Within HSE06 hybrid DFT, gold indium chloride (AuInCl₄) in #12 is found to have a calculated direct band gap of 2.273 eV.

Within SevenNet-0 (machine-learned potential), Ge₂ZrSiO₆ in #25 is found to have a cell volume per atom of 12.6 Å³ per atom.